Relaxed structures from a DFT study of Cl at the Σ5 (210)[001] symmetric tilt grain boundary in bcc W

They can include metastable forms and reference structures, such as a clean host or a free molecule. Learned potentials proposed many of the starting structures, and made any amorphous part.

A periodic cell (1 Cl and 145 W atoms), relaxed in r2SCAN with the first 21 atoms held:
146
Lattice="12.676 0 0 0 7.0861 0 0 0 26.4684" pbc="T T T"
W 3.169 1.642 0
W 10.769 1.749 0.143
W 0.669 1.755 0.319
W 5.544 4.136 1.034
W 2.366 4.169 1.057
W 8.754 4.179 1.052
W 11.907 4.211 1.064
W 7.132 6.47 1.429
W 4.016 6.428 1.463
W 10.299 6.393 1.517
W 0.834 6.362 1.565
W 5.504 6.362 24.903
W 2.322 6.428 25.006
W 8.715 6.393 24.951
W 11.882 6.47 25.039
W 0.794 4.136 25.435
W 3.972 4.169 25.412
W 7.107 4.211 25.404
W 10.26 4.179 25.416
W 5.669 1.755 26.15
W 8.245 1.749 26.325
W 5.579 1.445 2.296
W 8.799 1.415 2.398
W 2.401 1.398 2.484
W 11.916 1.38 2.522
W 0.818 3.531 3.135
W 3.987 3.548 3.107
W 7.177 3.549 3.097
W 10.353 3.543 3.122
W 5.599 5.703 3.711
W 8.76 5.693 3.747
W 2.426 5.682 3.763
W 11.926 5.677 3.783
W 0.84 0.693 4.527
W 4.024 0.7 4.482
W 7.181 0.705 4.465
W 10.338 0.696 4.513
W 2.432 2.838 5.231
W 5.605 2.838 5.192
W 8.769 2.839 5.218
W 11.934 2.838 5.256
W 0.849 4.967 5.907
W 4.026 4.97 5.886
W 7.189 4.967 5.883
W 10.352 4.966 5.905
W 2.446 0.001 6.616
W 5.619 0.002 6.593
W 8.771 7.081 6.625
W 11.939 7.081 6.641
W 0.856 2.116 7.348
W 4.032 2.118 7.324
W 7.199 2.116 7.329
W 10.362 2.112 7.347
W 8.787 4.243 8.024
W 11.956 4.248 8.032
W 2.454 4.252 8.006
W 5.623 4.252 7.994
W 0.866 6.386 8.744
W 4.045 6.389 8.729
W 7.209 6.376 8.744
W 10.367 6.374 8.764
W 5.624 1.409 9.449
W 2.454 1.406 9.468
W 8.795 1.384 9.495
W 11.955 1.39 9.494
W 0.881 3.544 10.122
W 7.203 3.543 10.114
W 10.389 3.527 10.127
W 4.035 3.561 10.101
W 2.479 5.694 10.786
W 5.652 5.676 10.762
W 12.022 5.678 10.848
W 8.894 5.641 10.898
W 3.991 0.741 11.63
W 0.82 0.68 11.749
W 7.228 0.718 11.663
W 10.361 0.645 11.78
W 5.576 2.827 12.161
W 2.426 2.885 12.172
W 8.74 2.944 12.186
W 11.945 2.932 12.183
W 4.064 5.204 12.917
W 1.364 5.352 13.155
Cl 6.348 6.148 13.231
W 11.369 5.361 13.345
W 8.668 5.226 13.56
W 7.105 2.842 14.296
W 0.727 2.93 14.291
W 3.92 2.939 14.279
W 10.254 2.896 14.294
W 2.308 0.657 14.7
W 11.852 0.695 14.737
W 5.444 0.719 14.786
W 8.684 0.755 14.836
W 0.658 5.688 15.638
W 3.777 5.651 15.566
W 7.03 5.684 15.689
W 10.209 5.704 15.694
W 2.28 3.536 16.345
W 5.469 3.549 16.339
W 8.647 3.569 16.363
W 11.798 3.554 16.356
W 0.717 1.399 16.995
W 3.873 1.391 16.969
W 7.054 1.418 17
W 10.23 1.415 17.006
W 2.302 6.381 17.713
W 5.464 6.384 17.703
W 8.639 6.395 17.731
W 11.815 6.392 17.744
W 3.881 4.25 18.434
W 7.057 4.259 18.446
W 0.718 4.254 18.463
W 10.232 4.257 18.472
W 2.303 2.118 19.13
W 5.473 2.12 19.118
W 8.653 2.123 19.135
W 11.823 2.126 19.141
W 7.064 0.002 19.832
W 3.886 7.085 19.831
W 0.73 0.006 19.869
W 10.249 0.008 19.866
W 2.314 4.97 20.576
W 5.483 4.971 20.555
W 8.661 4.976 20.569
W 11.832 4.972 20.591
W 3.902 2.841 21.228
W 7.074 2.841 21.216
W 0.739 2.843 21.273
W 10.249 2.843 21.261
W 5.491 0.696 21.939
W 2.316 0.703 21.981
W 8.674 0.701 21.96
W 11.839 0.708 22.003
W 3.911 5.684 22.701
W 7.085 5.679 22.686
W 10.258 5.695 22.726
W 0.744 5.706 22.758
W 5.519 3.532 23.331
W 8.66 3.547 23.348
W 2.353 3.548 23.359
W 11.84 3.55 23.373
W 7.096 1.382 23.947
W 3.938 1.399 23.983
W 10.215 1.415 24.072
W 0.761 1.444 24.172

A periodic cell (1 Cl and 145 W atoms), relaxed in r2SCAN with the first 21 atoms held:
146
Lattice="12.676 0 0 0 7.0861 0 0 0 26.4684" pbc="T T T"
W 3.169 1.642 0
W 10.769 1.749 0.143
W 0.669 1.755 0.319
W 5.544 4.136 1.034
W 2.366 4.169 1.057
W 8.754 4.179 1.052
W 11.907 4.211 1.064
W 7.132 6.47 1.429
W 4.016 6.428 1.463
W 10.299 6.393 1.517
W 0.834 6.362 1.565
W 5.504 6.362 24.903
W 2.322 6.428 25.006
W 8.715 6.393 24.951
W 11.882 6.47 25.039
W 0.794 4.136 25.435
W 3.972 4.169 25.412
W 7.107 4.211 25.404
W 10.26 4.179 25.416
W 5.669 1.755 26.15
W 8.245 1.749 26.325
W 5.543 1.443 2.3
W 8.768 1.416 2.392
W 2.369 1.395 2.487
W 11.888 1.38 2.521
W 0.782 3.53 3.138
W 3.948 3.546 3.108
W 10.317 3.544 3.12
W 7.138 3.551 3.095
W 5.539 5.702 3.712
W 8.703 5.695 3.741
W 2.37 5.68 3.769
W 11.876 5.678 3.782
W 0.781 0.693 4.531
W 3.956 0.699 4.488
W 7.113 0.707 4.46
W 10.278 0.698 4.509
W 2.357 2.837 5.242
W 5.525 2.839 5.193
W 8.694 2.841 5.205
W 11.863 2.839 5.254
W 0.767 4.966 5.915
W 3.936 4.967 5.891
W 7.1 4.973 5.878
W 10.27 4.97 5.896
W 5.509 0.003 6.594
W 8.673 0.006 6.601
W 2.349 7.079 6.638
W 11.85 7.083 6.64
W 3.922 2.117 7.335
W 7.088 2.121 7.317
W 10.257 2.12 7.341
W 0.751 2.111 7.353
W 2.328 4.244 8.034
W 11.832 4.249 8.031
W 5.496 4.254 7.996
W 8.662 4.253 7.995
W 7.071 6.391 8.722
W 10.245 6.388 8.737
W 0.745 6.375 8.769
W 3.906 6.378 8.75
W 5.489 1.412 9.45
W 2.314 1.385 9.501
W 8.655 1.409 9.463
W 11.827 1.392 9.493
W 0.716 3.528 10.13
W 3.904 3.543 10.119
W 10.224 3.546 10.119
W 7.072 3.564 10.097
W 5.457 5.679 10.761
W 8.629 5.697 10.777
W 11.759 5.679 10.843
W 2.215 5.641 10.901
W 7.11 0.746 11.626
W 3.875 0.717 11.669
W 10.282 0.686 11.745
W 0.741 0.643 11.783
W 5.523 2.828 12.165
W 2.355 2.942 12.19
W 8.673 2.893 12.172
W 11.826 2.939 12.184
W 7.048 5.213 12.905
W 9.739 5.37 13.146
Cl 4.744 6.137 13.233
W 12.403 5.371 13.339
W 2.423 5.221 13.565
W 3.978 2.838 14.3
W 0.827 2.896 14.296
W 7.157 2.941 14.277
W 10.354 2.936 14.289
W 8.766 0.651 14.695
W 11.898 0.693 14.738
W 5.628 0.718 14.789
W 2.389 0.752 14.838
W 7.291 5.646 15.563
W 10.414 5.685 15.638
W 0.865 5.701 15.698
W 4.039 5.683 15.696
W 5.6 3.547 16.339
W 8.791 3.533 16.341
W 2.424 3.567 16.368
W 11.951 3.552 16.358
W 0.84 1.413 17.01
W 4.01 1.414 17.006
W 7.191 1.39 16.964
W 10.352 1.398 16.989
W 2.426 6.394 17.741
W 5.6 6.381 17.706
W 8.764 6.38 17.706
W 11.932 6.391 17.744
W 7.181 4.248 18.427
W 0.835 4.255 18.48
W 4.006 4.258 18.455
W 10.349 4.253 18.457
W 2.408 2.121 19.144
W 5.584 2.118 19.118
W 8.758 2.117 19.122
W 11.919 2.124 19.141
W 3.991 0.001 19.844
W 7.168 7.082 19.821
W 0.817 0.009 19.881
W 10.337 0.004 19.855
W 2.398 4.972 20.581
W 5.572 4.969 20.555
W 8.744 4.97 20.565
W 11.908 4.971 20.592
W 3.979 2.839 21.233
W 7.153 2.841 21.212
W 0.806 2.843 21.28
W 10.318 2.841 21.255
W 5.559 0.695 21.939
W 2.375 0.702 21.985
W 8.735 0.699 21.958
W 11.896 0.707 22.005
W 3.968 5.683 22.701
W 7.141 5.679 22.685
W 10.309 5.696 22.726
W 0.797 5.704 22.759
W 5.557 3.532 23.332
W 8.696 3.545 23.345
W 2.389 3.548 23.363
W 11.874 3.55 23.373
W 7.126 1.384 23.946
W 3.97 1.397 23.983
W 10.243 1.415 24.074
W 0.791 1.444 24.171

A periodic cell (1 Cl and 145 W atoms), relaxed in r2SCAN with the first 21 atoms held:
146
Lattice="12.676 0 0 0 7.0861 0 0 0 26.4684" pbc="T T T"
W 3.169 1.642 0
W 10.769 1.749 0.143
W 0.669 1.755 0.319
W 5.544 4.136 1.034
W 2.366 4.169 1.057
W 8.754 4.179 1.052
W 11.907 4.211 1.064
W 7.132 6.47 1.429
W 4.016 6.428 1.463
W 10.299 6.393 1.517
W 0.834 6.362 1.565
W 5.504 6.362 24.903
W 2.322 6.428 25.006
W 8.715 6.393 24.951
W 11.882 6.47 25.039
W 0.794 4.136 25.435
W 3.972 4.169 25.412
W 7.107 4.211 25.404
W 10.26 4.179 25.416
W 5.669 1.755 26.15
W 8.245 1.749 26.325
W 5.578 1.444 2.297
W 8.801 1.416 2.398
W 2.401 1.396 2.487
W 11.919 1.382 2.525
W 0.819 3.531 3.139
W 3.987 3.547 3.108
W 10.355 3.545 3.123
W 7.177 3.552 3.097
W 5.597 5.703 3.712
W 8.761 5.695 3.748
W 2.424 5.682 3.767
W 11.929 5.678 3.785
W 0.842 0.694 4.532
W 4.022 0.701 4.487
W 7.179 0.708 4.465
W 10.342 0.698 4.513
W 2.433 2.838 5.24
W 5.602 2.842 5.193
W 8.769 2.84 5.216
W 11.939 2.839 5.259
W 0.854 4.967 5.915
W 4.025 4.969 5.889
W 7.189 4.974 5.881
W 10.357 4.97 5.904
W 5.615 0.008 6.591
W 8.777 0.003 6.618
W 2.447 7.083 6.631
W 11.948 7.081 6.651
W 4.032 2.121 7.337
W 7.197 2.123 7.326
W 10.364 2.114 7.345
W 0.864 2.112 7.355
W 2.458 4.249 8.025
W 11.964 4.245 8.036
W 5.623 4.256 7.992
W 8.79 4.257 8.011
W 4.039 6.39 8.735
W 7.215 6.396 8.734
W 0.867 6.377 8.773
W 10.377 6.378 8.759
W 2.454 1.393 9.49
W 5.622 1.413 9.458
W 8.789 1.408 9.478
W 11.961 1.374 9.512
W 0.888 3.528 10.126
W 10.388 3.538 10.107
W 4.055 3.55 10.117
W 7.205 3.577 10.105
W 2.519 5.682 10.839
W 5.642 5.712 10.766
W 8.858 5.704 10.825
W 12.026 5.642 10.913
W 4.004 0.704 11.729
W 7.205 0.744 11.676
W 10.425 0.712 11.701
W 0.842 0.635 11.805
W 2.441 2.922 12.178
W 5.599 2.889 12.169
W 8.745 2.879 12.155
W 11.929 2.911 12.174
W 7.093 5.335 12.921
W 4.465 5.333 13.13
Cl 9.496 5.021 13.23
W 1.852 5.338 13.335
W 11.905 5.329 13.55
W 0.737 2.893 14.299
W 3.895 2.926 14.289
W 7.083 2.911 14.295
W 10.266 2.876 14.313
W 5.494 0.634 14.661
W 2.333 0.705 14.737
W 8.587 0.71 14.764
W 11.808 0.745 14.792
W 6.986 5.641 15.556
W 3.814 5.682 15.627
W 10.154 5.703 15.646
W 0.692 5.712 15.7
W 5.449 3.528 16.342
W 8.624 3.536 16.362
W 2.28 3.55 16.351
W 11.805 3.576 16.363
W 0.713 1.413 17.009
W 3.879 1.392 16.978
W 7.047 1.373 16.955
W 10.222 1.408 16.992
W 2.298 6.39 17.734
W 5.469 6.377 17.695
W 8.634 6.378 17.708
W 11.796 6.395 17.733
W 3.878 4.248 18.444
W 7.048 4.243 18.433
W 0.713 4.256 18.476
W 10.223 4.256 18.458
W 2.303 2.121 19.13
W 5.471 2.112 19.114
W 8.646 2.115 19.123
W 11.814 2.123 19.142
W 3.889 7.084 19.837
W 7.065 7.08 19.818
W 0.722 0.008 19.877
W 10.235 0.003 19.851
W 2.312 4.969 20.579
W 5.482 4.967 20.554
W 8.656 4.97 20.565
W 11.824 4.974 20.587
W 3.904 2.837 21.229
W 7.074 2.838 21.21
W 0.735 2.842 21.276
W 10.243 2.839 21.253
W 5.494 0.694 21.936
W 2.314 0.702 21.98
W 8.67 0.698 21.956
W 11.834 0.708 22.003
W 3.913 5.683 22.701
W 7.084 5.677 22.683
W 10.254 5.694 22.721
W 0.741 5.704 22.757
W 5.519 3.531 23.33
W 8.659 3.545 23.345
W 2.351 3.547 23.361
W 11.836 3.551 23.371
W 7.095 1.381 23.945
W 3.937 1.397 23.983
W 10.213 1.414 24.071
W 0.757 1.445 24.171

A periodic cell (1 Cl and 146 W atoms), relaxed in r2SCAN with the first 21 atoms held:
147
Lattice="12.676 0 0 0 7.0861 0 0 0 26.4684" pbc="T T T"
W 3.169 1.642 0
W 10.769 1.749 0.143
W 0.669 1.755 0.319
W 5.544 4.136 1.034
W 2.366 4.169 1.057
W 8.754 4.179 1.052
W 11.907 4.211 1.064
W 7.132 6.47 1.429
W 4.016 6.428 1.463
W 10.299 6.393 1.517
W 0.834 6.362 1.565
W 5.504 6.362 24.903
W 2.322 6.428 25.006
W 8.715 6.393 24.951
W 11.882 6.47 25.039
W 0.794 4.136 25.435
W 3.972 4.169 25.412
W 7.107 4.211 25.404
W 10.26 4.179 25.416
W 5.669 1.755 26.15
W 8.245 1.749 26.325
W 5.556 1.447 2.292
W 8.786 1.42 2.382
W 2.383 1.399 2.48
W 11.905 1.386 2.514
W 0.802 3.538 3.131
W 10.338 3.549 3.107
W 3.962 3.552 3.1
W 7.152 3.555 3.08
W 5.56 5.71 3.694
W 8.729 5.703 3.72
W 2.394 5.689 3.763
W 11.904 5.687 3.767
W 7.139 0.717 4.439
W 0.813 0.705 4.521
W 3.983 0.71 4.477
W 10.309 0.707 4.489
W 2.392 2.848 5.233
W 5.555 2.853 5.174
W 8.728 2.852 5.176
W 11.901 2.853 5.236
W 7.136 4.986 5.845
W 0.81 4.983 5.903
W 3.973 4.981 5.877
W 10.311 4.985 5.868
W 2.394 0.005 6.635
W 5.551 0.018 6.56
W 8.716 0.02 6.561
W 11.899 0.012 6.61
W 0.804 2.135 7.336
W 3.971 2.134 7.317
W 7.138 2.141 7.28
W 10.299 2.141 7.299
W 8.717 4.268 7.939
W 2.386 4.266 8.029
W 5.555 4.273 7.965
W 11.887 4.274 8.003
W 3.963 6.397 8.736
W 7.136 6.408 8.67
W 10.298 6.408 8.69
W 0.804 6.4 8.764
W 5.579 1.435 9.389
W 8.713 1.436 9.411
W 11.854 1.433 9.417
W 2.382 1.404 9.481
W 0.771 3.559 10.116
W 3.992 3.556 10.101
W 7.153 3.577 10.071
W 10.267 3.569 10.083
W 8.718 5.721 10.681
W 5.605 5.695 10.754
W 11.8 5.683 10.817
W 2.397 5.607 10.889
W 0.455 0.737 11.633
W 4.254 0.717 11.607
W 7.178 0.741 11.653
W 10.251 0.721 11.705
W 2.386 2.915 12.122
W 5.608 2.93 12.151
W 8.704 2.936 12.175
W 11.805 2.962 12.166
Cl 2.351 0.038 12.749
W 7.318 5.373 12.937
W 9.874 5.417 13.076
W 4.864 5.326 13.283
W 12.356 5.346 13.373
W 2.309 4.944 13.764
W 0.775 2.82 14.319
W 3.947 2.815 14.314
W 10.308 2.948 14.298
W 7.113 2.953 14.284
W 5.578 0.632 14.714
W 8.694 0.614 14.684
W 11.832 0.667 14.765
W 2.366 0.708 15.065
W 7.114 5.637 15.563
W 10.334 5.659 15.646
W 0.772 5.681 15.789
W 3.952 5.668 15.758
W 8.711 3.526 16.348
W 2.36 3.518 16.431
W 5.521 3.518 16.353
W 11.892 3.523 16.379
W 7.126 1.373 16.962
W 10.287 1.383 16.995
W 0.77 1.388 17.078
W 3.957 1.382 17.062
W 5.553 6.367 17.746
W 8.707 6.367 17.715
W 2.362 6.356 17.829
W 11.858 6.369 17.779
W 7.127 4.235 18.441
W 0.773 4.228 18.522
W 3.953 4.228 18.496
W 10.285 4.237 18.473
W 5.547 2.106 19.145
W 8.705 2.107 19.127
W 2.36 2.1 19.194
W 11.857 2.109 19.172
W 7.13 7.07 19.836
W 0.764 7.076 19.917
W 3.949 7.07 19.882
W 10.283 7.075 19.869
W 2.358 4.953 20.621
W 5.538 4.958 20.579
W 8.704 4.957 20.576
W 11.863 4.958 20.615
W 7.121 2.83 21.223
W 0.768 2.83 21.307
W 3.949 2.826 21.261
W 10.279 2.828 21.268
W 2.346 0.689 22.01
W 5.534 0.686 21.956
W 8.705 0.691 21.965
W 11.862 0.698 22.025
W 3.945 5.675 22.72
W 7.118 5.67 22.694
W 10.281 5.686 22.733
W 0.768 5.695 22.778
W 5.543 3.524 23.344
W 2.372 3.536 23.381
W 8.678 3.538 23.354
W 11.854 3.542 23.386
W 3.958 1.391 23.994
W 7.114 1.375 23.954
W 10.228 1.41 24.08
W 0.776 1.439 24.18

A periodic cell (1 Cl and 146 W atoms), relaxed in r2SCAN with the first 21 atoms held:
147
Lattice="12.676 0 0 0 7.0861 0 0 0 26.4684" pbc="T T T"
W 3.169 1.642 0
W 10.769 1.749 0.143
W 0.669 1.755 0.319
W 5.544 4.136 1.034
W 2.366 4.169 1.057
W 8.754 4.179 1.052
W 11.907 4.211 1.064
W 7.132 6.47 1.429
W 4.016 6.428 1.463
W 10.299 6.393 1.517
W 0.834 6.362 1.565
W 5.504 6.362 24.903
W 2.322 6.428 25.006
W 8.715 6.393 24.951
W 11.882 6.47 25.039
W 0.794 4.136 25.435
W 3.972 4.169 25.412
W 7.107 4.211 25.404
W 10.26 4.179 25.416
W 5.669 1.755 26.15
W 8.245 1.749 26.325
W 5.56 1.447 2.285
W 8.79 1.419 2.388
W 2.382 1.399 2.478
W 11.903 1.384 2.515
W 0.798 3.537 3.13
W 3.965 3.55 3.092
W 7.162 3.554 3.08
W 10.34 3.55 3.113
W 5.571 5.71 3.688
W 8.739 5.701 3.727
W 2.395 5.689 3.75
W 11.903 5.685 3.779
W 7.152 0.715 4.44
W 0.809 0.704 4.52
W 3.99 0.709 4.464
W 10.316 0.708 4.502
W 11.902 2.85 5.249
W 2.392 2.85 5.219
W 5.566 2.851 5.159
W 8.738 2.852 5.192
W 7.151 4.985 5.846
W 0.809 4.982 5.902
W 3.981 4.981 5.856
W 10.318 4.983 5.889
W 5.566 0.02 6.547
W 2.396 0.011 6.597
W 8.732 0.016 6.577
W 11.9 0.005 6.645
W 0.809 2.133 7.334
W 3.985 2.139 7.29
W 7.143 2.141 7.281
W 10.314 2.135 7.326
W 5.564 4.267 7.932
W 2.399 4.273 7.992
W 8.726 4.274 7.973
W 11.899 4.266 8.037
W 3.983 6.405 8.681
W 7.14 6.408 8.671
W 10.319 6.398 8.745
W 0.804 6.398 8.76
W 2.425 1.43 9.409
W 5.562 1.436 9.405
W 8.696 1.436 9.396
W 11.897 1.403 9.486
W 0.831 3.558 10.113
W 4.005 3.568 10.078
W 7.116 3.577 10.071
W 10.283 3.558 10.106
W 5.553 5.721 10.678
W 2.47 5.684 10.807
W 8.665 5.694 10.762
W 11.89 5.606 10.898
W 1.126 0.726 11.625
W 10.009 0.727 11.615
W 4.018 0.716 11.692
W 7.092 0.741 11.657
W 11.887 2.922 12.122
W 2.458 2.947 12.161
W 5.558 2.93 12.173
W 8.654 2.941 12.154
Cl 11.907 0.04 12.755
W 6.904 5.388 12.95
W 4.344 5.391 13.057
W 9.357 5.337 13.297
W 1.861 5.33 13.358
W 11.919 4.947 13.77
W 0.794 2.815 14.319
W 10.301 2.817 14.316
W 3.94 2.94 14.294
W 7.14 2.957 14.284
W 5.549 0.61 14.679
W 8.669 0.639 14.719
W 2.41 0.657 14.756
W 11.873 0.707 15.071
W 7.133 5.641 15.571
W 3.903 5.654 15.632
W 0.789 5.679 15.785
W 10.287 5.671 15.766
W 5.529 3.527 16.343
W 2.346 3.519 16.372
W 8.722 3.519 16.357
W 11.876 3.518 16.434
W 3.949 1.38 16.988
W 7.111 1.375 16.962
W 0.786 1.387 17.079
W 10.278 1.384 17.069
W 5.531 6.367 17.709
W 2.376 6.368 17.773
W 8.683 6.367 17.75
W 11.87 6.355 17.835
W 7.109 4.235 18.442
W 0.781 4.227 18.521
W 3.948 4.236 18.461
W 10.281 4.229 18.506
W 5.528 2.105 19.119
W 2.371 2.107 19.166
W 8.686 2.108 19.151
W 11.868 2.101 19.199
W 7.107 7.069 19.835
W 0.779 7.075 19.917
W 3.947 7.071 19.854
W 10.279 7.073 19.898
W 2.362 4.958 20.605
W 5.527 4.955 20.565
W 8.694 4.959 20.589
W 11.868 4.954 20.63
W 3.945 2.827 21.243
W 7.108 2.829 21.223
W 0.776 2.829 21.307
W 10.275 2.827 21.285
W 5.526 0.687 21.945
W 2.35 0.692 22.003
W 8.697 0.689 21.976
W 11.865 0.696 22.032
W 3.943 5.675 22.711
W 7.109 5.67 22.693
W 10.278 5.685 22.744
W 0.772 5.695 22.778
W 5.538 3.525 23.339
W 2.372 3.539 23.375
W 8.675 3.537 23.358
W 11.855 3.54 23.392
W 3.957 1.392 23.99
W 7.109 1.375 23.954
W 10.225 1.409 24.083
W 0.779 1.438 24.179

A periodic cell (1 Cl and 146 W atoms), relaxed in r2SCAN with the first 21 atoms held:
147
Lattice="12.676 0 0 0 7.0861 0 0 0 26.4684" pbc="T T T"
W 3.169 1.642 0
W 10.769 1.749 0.143
W 0.669 1.755 0.319
W 5.544 4.136 1.034
W 2.366 4.169 1.057
W 8.754 4.179 1.052
W 11.907 4.211 1.064
W 7.132 6.47 1.429
W 4.016 6.428 1.463
W 10.299 6.393 1.517
W 0.834 6.362 1.565
W 5.504 6.362 24.903
W 2.322 6.428 25.006
W 8.715 6.393 24.951
W 11.882 6.47 25.039
W 0.794 4.136 25.435
W 3.972 4.169 25.412
W 7.107 4.211 25.404
W 10.26 4.179 25.416
W 5.669 1.755 26.15
W 8.245 1.749 26.325
W 5.562 1.433 2.286
W 8.789 1.405 2.386
W 2.383 1.384 2.475
W 11.904 1.369 2.51
W 0.799 3.516 3.124
W 3.966 3.53 3.088
W 7.16 3.532 3.075
W 10.339 3.529 3.107
W 2.394 5.664 3.749
W 5.57 5.685 3.688
W 8.739 5.677 3.726
W 11.902 5.661 3.772
W 7.152 0.685 4.436
W 0.808 0.674 4.511
W 3.989 0.679 4.458
W 10.315 0.678 4.492
W 2.39 2.813 5.212
W 5.566 2.814 5.154
W 8.739 2.815 5.186
W 11.9 2.817 5.239
W 7.152 4.94 5.841
W 0.804 4.94 5.892
W 3.979 4.939 5.851
W 10.319 4.942 5.881
W 5.566 7.06 6.542
W 2.386 7.053 6.59
W 8.739 7.057 6.574
W 11.897 7.052 6.629
W 0.797 2.084 7.329
W 3.973 2.085 7.285
W 7.152 2.086 7.278
W 10.319 2.086 7.32
W 5.562 4.202 7.93
W 2.385 4.209 7.982
W 8.736 4.211 7.97
W 11.896 4.21 8.023
W 3.958 6.348 8.647
W 7.162 6.349 8.639
W 0.792 6.341 8.738
W 10.325 6.341 8.731
W 2.374 1.355 9.428
W 5.559 1.364 9.395
W 8.74 1.356 9.422
W 11.894 1.344 9.509
W 0.805 3.49 10.117
W 3.975 3.482 10.057
W 7.139 3.485 10.051
W 10.305 3.49 10.112
W 5.558 5.614 10.561
W 2.4 5.625 10.748
W 8.716 5.629 10.737
W 11.89 5.593 10.931
W 3.888 0.683 11.545
W 7.221 0.684 11.537
W 0.759 0.585 11.788
W 10.348 0.592 11.781
W 2.377 2.819 12.163
W 5.554 2.782 12.162
W 8.725 2.826 12.16
W 11.887 2.953 12.2
W 4.181 4.97 12.766
W 6.946 4.992 12.752
Cl 5.551 6.822 13.107
W 1.744 5.437 13.318
W 9.376 5.449 13.3
W 11.894 5.358 13.577
W 0.766 2.941 14.306
W 3.874 2.907 14.345
W 7.201 2.915 14.339
W 10.319 2.944 14.303
W 2.355 0.714 14.832
W 8.718 0.714 14.825
W 11.875 0.758 14.81
W 5.535 0.866 15.075
W 3.906 5.71 15.613
W 7.162 5.706 15.606
W 0.768 5.74 15.762
W 10.305 5.74 15.756
W 2.34 3.599 16.379
W 5.534 3.63 16.392
W 8.731 3.599 16.372
W 11.875 3.596 16.389
W 0.778 1.451 17.044
W 10.292 1.451 17.037
W 3.927 1.457 17.077
W 7.138 1.46 17.069
W 2.372 6.42 17.764
W 5.53 6.422 17.763
W 8.693 6.42 17.754
W 11.873 6.43 17.792
W 0.774 4.288 18.514
W 3.942 4.299 18.472
W 7.119 4.298 18.463
W 10.292 4.289 18.505
W 2.349 2.158 19.172
W 5.529 2.166 19.166
W 8.713 2.159 19.163
W 11.871 2.155 19.175
W 0.775 0.036 19.909
W 3.937 0.03 19.872
W 7.117 0.029 19.859
W 10.29 0.036 19.894
W 2.356 5 20.607
W 5.527 4.999 20.587
W 8.703 5.002 20.595
W 11.87 4.999 20.617
W 7.116 2.869 21.239
W 0.771 2.866 21.302
W 3.939 2.868 21.255
W 10.284 2.866 21.283
W 2.346 0.723 22.004
W 5.525 0.719 21.958
W 8.705 0.721 21.978
W 11.867 0.727 22.025
W 3.94 5.701 22.722
W 7.112 5.697 22.705
W 10.283 5.711 22.746
W 0.771 5.72 22.777
W 5.539 3.544 23.344
W 2.371 3.56 23.373
W 8.678 3.558 23.358
W 11.857 3.562 23.385
W 3.954 1.407 23.994
W 7.112 1.39 23.959
W 10.227 1.423 24.083
W 0.776 1.453 24.181
